Within r2SCAN with semicore states, the 24 Zn atoms in a-InGaZnO4 (no defects, quench #6) (remark: such values missed their lab check; a learned potential made the glass) is found to have a mean size of the quadrupole coupling C_Q of ⁶⁷Zn (over all) of 22.2 MHz, a mean size of the quadrupole coupling C_Q of ⁶⁷Zn (over the 14 bonded to 4 O) of 24.2 MHz and a mean size of the quadrupole coupling C_Q of ⁶⁷Zn (over the 10 bonded to 5 O) of 19.3 MHz.